Lu2TeH4 [R-3m] by optB86b-vdW+SOC => directionally averaged hole effective mass (harmonic mean) 0.104 m_e
monoclinic K2CaZnSTe2 [Cm] by PBEsol => transverse elastic wave velocity in the polycrystal 1.681 km s⁻¹, Debye temperature from elastic constants 175.2 K